First-principles data

Task: estimate the DFT-PBE result for HfSi3O8 [P2].
Answer: distance from oxygen to the closest atom in its first coordination shell 1.717 Å and longest O bond length in the first coordination shell 2.023 Å

Q: What does vdW-DF2 give for ordered Cd0.25Zn0.75O [Amm2] (+1% (001) biaxial strain)?
A: The conduction-band effective mass is 0.09 m_e.